First-principles data

When a CrRh(110) slab in P4/mmm (11.1 Å thin film) is calculated with DFT-r2SCAN (remark: doubtful: the reference from which the result counts may be unsound), the surface energy is 1.48 J/m2. When a La₂RuSi(112̄0) slab in R3m (6.3 Å thin film) is calculated with optB88-vdW, the work function is 3.19 eV. When an In atom occupying a Sn lattice site (In_Sn) in Ba₂Sr₃Ga₅Sn in P6̄m2 (1 out of 4) is calculated with DFT-PBEsol (remark: doubtful), the substitution energy is 1.00 eV. When a S atom occupying a N lattice site (S_N) in WN₂ in Fd3̄m (1 out of 16) is calculated with r²SCAN+D3(BJ), the substitution energy is 0.09 eV. We ran HSE03 on NaMnCl₃ in R3̄ and found that its magnetic moment is 1.00 μB/atom. We ran r²SCAN+D3(BJ)-ATM on a NbRh₂Zn(100) slab in I4/mmm (6.1 Å thin film) and found that its density of states within about 0.2 eV of the Fermi level is 0.984 states/eV per atom. When the (010) surface of KAuSe in Cmcm (8.1 Å film) is calculated with HSEsol, the calculated band gap is 2.89 eV. When MnPtFe10 in P1 is calculated with DFT-r2SCAN, the magnetic moment is 2.50 μB/atom. When a neutral Hf vacancy defect (v_Hf) in HfSn₂S₆ in P3̄m1 (pure-element reservoirs, 36-atom supercell) is calculated with r²SCAN+D3(BJ), the formation energy is 10.22 eV. We ran HSEsol on Mg2AuAg in Fm-3m and found that its density of states within about 0.2 eV of the Fermi level is 0.237 states/eV per atom and its mean Fermi velocity is 14.61 10⁵ m/s. We ran DFT-PBEsol on the (10-10) surface of Sc3RuCo2Sn3 in P-62m (12.8 Å film) and found that its density of states within about 0.2 eV of the Fermi level is 0.702 states/eV per atom, its spin polarisation near the Fermi level is 0.75 % and its largest spin moment on one atom is 0.228 μB. When a Se atom occupying a Pb lattice site (Se_Pb) in pyrite-type PbO₂ (1 out of 8) is calculated with DFT (LDA) (remark: doubtful: it includes the strain energy of another functional's geometry), the substitution energy is 1.28 eV. We ran r²SCAN+D3(BJ) on an atomically thin sheet of SnTeS₄ in P2/m (2 ML) and found that its ionization potential is 6.13 eV. We ran DFT-r2SCAN on a Mo atom occupying a Nb lattice site (Mo_Nb) in cubic perovskite BaNbO₃ (1 out of 8) and found that its lattice constant a is 4.098 Å, its mean distance from the doped site to its 6 nearest neighbours is 2.089 Å and its change in volume per atom is -0.134 %. We ran GAM on CoNi₃Cu₃ in R3m and found that its magnetic moment is 0.51 μB/atom. When a B atom occupying a C lattice site (B_C) (next to 2 Ta and 4 Ti) in TaTi₃C₄ in Pm3̄m (1 out of 16) is calculated with DFT-PBEsol, the density of states within about 0.4 eV of the Fermi level is 0.246 states/eV per atom. We ran DFT-PBEsol on the (100) surface of ZrPd7As2 in I4/mmm (6.1 Å film) and found that its density of states within about 0.2 eV of the Fermi level is 0.592 states/eV per atom. We ran MACE-MPA-0 (machine-learned potential) on the (101) surface of Ba2La4Sb3O2 in I4/mmm (14.5 Å film) and found that its surface energy is 0.58 J/m2. We ran MACE-MPA-0 (machine-learned potential) on ZrRh2 in Pnma and found that its shear modulus (Hill average) is 58.72 GPa, its Young's modulus (Hill average) is 160.3 GPa, its Poisson's ratio (Hill average) is 0.365, its longitudinal speed of sound in a polycrystal is 5.232 km/s, its transverse speed of sound in a polycrystal is 2.415 km/s and its elastic Debye temperature is 319.2 K. When a PtAg₅(101̄0) slab in P6̄2m (12.8 Å thin film) is calculated with DFT-HSE06 (remark: doubtful: it includes the strain energy of another functional's geometry), the surface energy is 0.89 J/m2. When a neutral H interstitial defect (Hᵢ) in KLaIn₂Cl₆ in R3 (30-atom host supercell) is calculated with HISS, the calculated widest gap near the Fermi level is 1.951 eV, the calculated gap between filled and empty levels is 1.892 eV, the net spin moment of the cell is 1 μB and the largest spin moment on one atom is 0.115 μB. We ran DFT-PBEsol on a Mn atom occupying an Ag lattice site (Mn_Ag) in Na₂AgSbCl₆ in R3 (1 out of 4) and found that its substitution energy is 0.44 eV. When a Mg₂Pd(101) slab in I4/mcm (4.2 Å thin film) is calculated with DFT-HSE06 (remark: doubtful), the density of states within about 0.2 eV of the Fermi level is 0.389 states/eV per atom. When an atomically thin sheet of ScBiSb₂Se₆ in Cm (2 ML) is calculated with HSE06+D3, the calculated band gap is 0.83 eV.